First-principles data

| Compound | System | Method | Calculated widest gap near the Fermi level [eV] | Calculated gap between filled and empty levels [eV] | experimental value |
|---|---|---|---|---|---|
| O4SiZn2 phase II | Ga-on-Si substitution (Ga_Si), 1/4 substitution | GGA-PBE | 2.348 | 0.000 | undoped O4SiZn2 (willemite, R-3): band gap 5.4 eV |